Calculated properties

DFT-HSE06 run on monoclinic hafnium(IV) oxide in P2_1/c, No. 14, Sn-O pair (Sn_Hf–O_i), charge +1, spin 1/2, about C1 symmetry, nucleus: O with 1 Sn at 2.05 Å and 2 Hf at 2.07 to 2.15 Å, 3.3 Å from the atom with the most spin finished: principal ¹⁷O hyperfine value (smallest in size) = -1.71 MHz, principal ¹⁷O hyperfine value (middle in size) = -1.90 MHz, principal ¹⁷O hyperfine value (largest in size) = -8.34 MHz, core-polarization part of the isotropic ¹⁷O hyperfine coupling = 1.62 MHz